Simulation summary

Calculations on C22H20F12HgN4P2 (P-1) with r2SCAN+rVV10 yield a CBM effective mass of 4.30 m_e.
With r2SCAN+U, we obtain for NpInPbCl6 (P-31c) a ΔH_f of -1.71 eV atom⁻¹.
Calculations on NiTaAs (Pnma) with r²SCAN yield a 450 nm reflectance of 46 %, a 550 nm reflectance of 48 %, a 633 nm reflectance of 49 % and a 650 nm reflectance of 50 %.
With r²SCAN, we obtain for HfLuH4 (P4/mmm) a lutetium 5d density of states at the Fermi energy per eV per lutetium atom of 0.32, a lutetium 4f density of states at the Fermi energy per eV per lutetium atom of 0.001, a hafnium 5d density of states at the Fermi energy per eV per hafnium atom of 0.36 and a hydrogen 1s density of states at the Fermi energy per eV per hydrogen atom of 0.002.